crystal	space group	case	method	remark	result
Mg$_6$Y$_2$Zr	No. 191	neutral point defect Zr$_\text{Y}$, 27-atom cell, from the pure elements	DFT-PBEsol	-	formation energy 0.58 eV
Si$_2$C	No. 8	point defect B$_\text{C}$ (site 1 of 4), 1 in 12	hybrid DFT (HSE06)	-	density of states within about 0.4 eV of the Fermi level 0.054 states/eV per atom
In$_2$Ga$_3$Al$_3$N$_8$	No. 160	point defect C$_\text{N}$ (site 1 of 8), 3.12% C	DFT-PBEsol	doubtful	net spin moment of the cell 0.375 μB; largest spin moment on one atom 0.127 μB
ScAg$_3$Al$_2$	No. 194	point defect Ta$_\text{Sc}$, 1 in 6	DFT-PBEsol	-	density of states within about 0.4 eV of the Fermi level 0.436 states/eV per atom
Au$_3$Ga$_2$Al (001)	No. 59	15.7 Å film	DFT (r2SCAN)	-	mean distance to the nearest neighbour 2.574 Å; distance between the film's outermost nuclei 13.77 Å; shortest distance between two atoms 2.468 Å
Cs$_2$TlSb (010)	No. 44	9.4 Å film	hybrid DFT (HSE06)	-	theoretical band gap 0.33 eV
SrAuZnSi2	I-4m2	neutral Sr vacancy, 25-atom cell, from the pure elements	hybrid DFT (HSE06)	doubtful: it includes the strain energy of another functional's geometry	formation energy 3.54 eV
B2Rh5Sc2Zn	P4/mbm	substitutional nitrogen impurity at the boron site, on 1 of 8 sublattice sites	SOGGA11	-	density of states within about 0.4 eV of the Fermi level 0.361 states/eV per atom
Fe$_5$Ni (010)	No. 12	14.6 Å film	vdW-DF2	not the ground state	density of states within about 0.2 eV of the Fermi level 1.703 states/eV per atom; spin polarisation near the Fermi level 0.82 %; largest spin moment on one atom 2.618 μB
RuB	P-6m2	Pt substituting for Ru, 1 in 18	DFT (r2SCAN)	-	substitution energy 0.81 eV
La2Ag3GaAl4	P-4m2	neutral La vacancy, 30-atom cell	DFT-PBEsol	-	density of states within about 0.4 eV of the Fermi level 0.494 states/eV per atom
KBH4	P42/nmc	(001) surface, 9.8 Å film	DFT (LDA)	-	electron affinity 1.31 eV